Simulation summary

CdHg₂ZnSTe₃ in Amm2 by Stillinger-Weber (force field) -> volume 29.8 Å³ per atom
ZrTiPt in P4/nmm by r2SCAN meta-GGA -> volume 18.0 Å³ per atom